[transition-state theory on HSE06-D3(BJ)//r²SCAN+rVV10] amorphous SiO2 with 4.1 OH per nm², reaction O-H* + Ru(acac)3 → O-Ru(acac)2* + Hacac (Ru(acac)3 = tris(acetylacetonato)ruthenium) at a full inhibitor layer of bis(dimethylamino)dimethylsilane (bound by SiMe2(NMe2)2 + H* → SiC4H12N* + C2H7N; 2.1 per nm²), 1.45 nm² cell, gas at 10 Pa (remark: not checked against measurements; one patch of a glass that a learned potential made; the slab has a lower form; with estimated vibrations): log10 of the reverse rate constant in s⁻¹ at 250 °C = 7.9, lg of the reactive collision probability at the surface at 250 °C = -33.0
[r²SCAN with HSE06 band edges] zinc indium gallium oxide (ZnInGaO4) (R3m), Er-on-In substitution (remark: a further charge may be stable): sole stable charge state = 0.00 e